Formula	System	Method	Remark	Result
tetragonal P42/nmc HfO2 co-doped with Gd on 3.12% of cation sites and F on 1.56% of anion sites	fully relaxed Hf31GdO63F supercell, one special quasi-random structure	DFT-LDA	not checked against measurements	shortest lattice parameter of the pseudocubic cell 5.017 Å; second-longest pseudocubic lattice parameter 5.017 Å; long-axis lattice parameter of the pseudocubic cell 5.112 Å
neutral Mg atom interacting with a neutral Ba atom in vacuum	lowest-energy electronic state found	scalar-relativistic r2SCAN	-	ε_HOMO(R = 3 Å) -2.88 eV; ε_HOMO(R = 3.25 Å) -2.70 eV; ε_HOMO(R = 3.5 Å) -2.93 eV
interstitial hydrogen in amorphous indium gallium zinc oxide (In:Ga:Zn = 1:3:2)	E_F at CBM, ½H2 as reference state, 168-atom structure no. 1	HSE	a learned potential made the glass; the activation energy is too high, to judge by measurements	formation energy of the most stable site plus percolation barrier for migration, charge +1 0.63 eV
single Ru adatom on the W(110) surface	-	GGA-PBEsol	the same calculation in r2SCAN+rVV10 missed its lab check on barriers	adatom migration barrier for hopping in the most favourable direction 0.876 eV